Computed values

monoclinic Ti$_3$GeO$_8$ (space group P2, No. 3) / PET-MAD-S 1.6 (machine-learned potential) / mixing enthalpy with respect to Pbcn GeO$_2$ and Pbcn TiO$_2$ 8.476 meV per atom